Calculated properties

Formula; Symmetry; Case; lab value; Method; Result
Mg₃PAs; Pmm2; ε_biax = +3% in the (010) plane, all other strains zero; -; GW (G0W0 from PBE); calculated band gap E_g 1.80 eV
ordered Hf₀.₅Ti₀.₅O₂; Pmn2₁; -; Hf0.5Ti0.5O2 (Pbcn): density 7.21 g/cm³; DFT-PBEsol; "cell length a 3.882 Å; lattice constant b 6.209 Å; c-axis length 9.223 Å; ρ 4.338 g/cc; ⟨d_NN⟩ 1.883 Å"
SnTiPb₂O₆; Fm3̄m; +3% axial strain along [001] at fixed cross-section; -; CHGNet 0.3.0 (machine-learned potential); "E_strain 8.260 meV/atom; applied uniaxial stress (σ > 0 for tension) 6.526 GPa"
FeCo2C; Pnma; -; -; DFT-PBE; E_form 0.09 eV per atom